Computed values

Crystal; System; Theory; Remark; Isotropic part of the ¹³⁹La hyperfine tensor [MHz]; ¹³⁹La dipolar hyperfine term A_dip (A∥ = A_iso + 2A_dip) [MHz]
A-type La₂O₃; (v_O + v_O) complex, charge -2, spin 1, on the O site with 6 La at a mean 2.73 Å and the O site with 4 La at a mean 2.39 Å, about Cs symmetry, nucleus: La with 6 O at 2.38 to 2.85 Å, 3.69 Å from the atom with the most spin; HSE; "hardly checked against measurements for such a metal; the orbital term is left out, and may be large; the isotropic part lacks core polarization"; -38.1; 3.70